Calculated properties

gaseous Au(N2), name: (dinitrogen)gold / binary-encounter-Bethe (BEB) theory on G0W0 levels//ωB97X-D3(BJ) (remark: not checked against measurements) / peak electron-impact total ionization cross section (TICS): 10.0 Å² / electron kinetic energy at the ionisation cross-section peak (E_peak): 79 eV
gaseous PbO, name: lead monoxide / binary-encounter-Bethe (BEB) theory on G0W0 levels//ωB97X-D3(BJ) (remark: this method missed its lab check; too low, as an outer core shell is left out) / peak electron-impact total ionization cross section (TICS): 6.40 Å²
gaseous AlMe(OSiMe3), name: methyl(trimethylsiloxo)aluminium / binary-encounter-Bethe (BEB) theory on Hartree-Fock orbitals with an ωB97M-V threshold (remark: this method missed its lab check) / peak electron-impact total ionization cross section (TICS): 19.1 Å²
gaseous Se(OH)2, name: dihydroxoselenium / binary-encounter-Bethe (BEB) theory on Hartree-Fock orbitals with an ωB97M-V threshold (remark: this method missed its lab check) / peak electron-impact total ionization cross section (TICS): 7.19 Å²
gaseous PtCl2, name: platinum dichloride / binary-encounter-Bethe (BEB) theory on G0W0 levels//ωB97X-D3(BJ) (remark: not checked against measurements) / peak electron-impact total ionization cross section (TICS): 12.8 Å² / electron kinetic energy at the ionisation cross-section peak (E_peak): 72 eV
gaseous Mo(NH3), name: amminemolybdenum / binary-encounter-Bethe (BEB) theory on G0W0 levels//ωB97X-D3(BJ) (remark: not checked against measurements; a ground state's spin is unsure) / peak electron-impact total ionization cross section (TICS): 12.0 Å² / electron kinetic energy at the ionisation cross-section peak (E_peak): 58 eV
gaseous SnHMe2, name: hydridodimethyltin / binary-encounter-Bethe (BEB) theory on Hartree-Fock orbitals with an ωB97M-V threshold (remark: this method missed its lab check) / peak electron-impact total ionization cross section (TICS): 10.8 Å²
gaseous ScCl2(OtBu), name: (tert-butoxo)dichloroscandium / binary-encounter-Bethe (BEB) theory on G0W0 levels//ωB97X-D3(BJ) (remark: not checked against measurements) / peak electron-impact total ionization cross section (TICS): 23.4 Å² / electron kinetic energy at the ionisation cross-section peak (E_peak): 74 eV
gaseous GaBr3(NHMe2), name: tribromo(dimethylamine)gallium / binary-encounter-Bethe (BEB) theory on Hartree-Fock orbitals with an ωB97M-V threshold (remark: this method missed its lab check) / peak electron-impact total ionization cross section (TICS): 21.6 Å²
gaseous Zr(OMe)4(NCMe), name: (acetonitrile)tetramethoxozirconium / binary-encounter-Bethe (BEB) theory on Hartree-Fock orbitals with an ωB97M-V threshold (remark: not checked against measurements) / peak electron-impact total ionization cross section (TICS): 27.9 Å² / electron kinetic energy at the ionisation cross-section peak (E_peak): 84 eV
gaseous SeO2Cl, name: chlorodioxoselenium / binary-encounter-Bethe (BEB) theory on G0W0 levels//ωB97X-D3(BJ) (remark: this method missed its lab check) / peak electron-impact total ionization cross section (TICS): 9.50 Å²
gaseous Mn(EtCp)(OH), name: (ethylcyclopentadienyl)(hydroxo)manganese / binary-encounter-Bethe (BEB) theory on Hartree-Fock orbitals with an ωB97M-V threshold (remark: not checked against measurements; its ionization threshold is unsure) / peak electron-impact total ionization cross section (TICS): 20.4 Å² / electron kinetic energy at the ionisation cross-section peak (E_peak): 80 eV